Simulation summary

CH₃C(CH)N* dissociation to CH₃C(C)N* + H* on the NiAl(110) surface exposing both Al and Ni; rev-vdW-DF2; dTS(C-H), breaking bond: 1.69 Å; ν_imag of the transition state (magnitude, slab frozen): 729 1/cm; net adsorbate charge at the transition state from Bader analysis: -2.19 e; ZPE correction to the forward barrier: -0.14 eV
amorphous SiO₂ with 4.1 OH per 100 Å² of surface, Mo(CO)6 adsorbed on a full inhibitor layer of CF3COOH (bound by CF3COOH + OH* → C2O2F3* + H2O; 3.4 per nm²), less one molecule per cell,, surface cell area 1.45 nm², p = 10 Pa; transition-state theory on ωB97M-V//r2SCAN+rVV10 (remark: not checked against measurements; one patch of a glass that a learned potential made; the slab has a lower form; with estimated vibrations); log10 of the equilibrium site occupancy (fraction of sites) by the intact molecule at 250 °C, neglecting reactions: -6.7
the first transition state in the aqueous cleavage of the Si-O bond of Si(OH)3-OPO(OH)2 (a cluster model of phosphosilicate glass) by acid hydrolysis with H3O⁺, 3 further explicit waters, etchant at 1 mol/L, associative path; at this point: Si-O forms; B3LYP-D4/C-PCM; Si-O bond distance (bond to the leaving group): 1.700 Å; magnitude of the imaginary wavenumber: 101 1/cm; Si···O distance for the bond being formed: 2.368 Å; angle between the incoming and leaving groups at the reaction center: 178 °
gaseous CrO, name: chromium monoxide; B2GP-PLYP-D3(BJ)//ωB97X-D3(BJ) (remark: not checked against measurements; spin-contaminated); vertical ionization energy: 8.27 eV; E(neutral) − E(anion) with both at the neutral equilibrium geometry: 1.44 eV